Q: What does r2SCAN meta-GGA give for amorphous Si0.7Y0.16Mg0.14O0.41N0.913 (remark: a learned potential made the glass)?
A: The static relative permittivity ε_r is 11.0.

Task: estimate the r2SCAN meta-GGA result for amorphous 75.3SiO2–17.6B2O3–7.1GeO2 (mol%) (remark: a learned potential made the glass).
Answer: static relative permittivity ε_r 3.67

Q: What does r2SCAN meta-GGA give for amorphous 83SiO2–13.5P2O5–3.5Al2O3 (mol%) (remark: a learned potential made the glass)?
A: The static relative permittivity ε_r is 4.16.

Task: estimate the r2SCAN meta-GGA result for amorphous 38.8La2O3–33.6Al2O3–27.6HfO2 (mol%) (remark: a learned potential made the glass).
Answer: static relative permittivity ε_r 17.1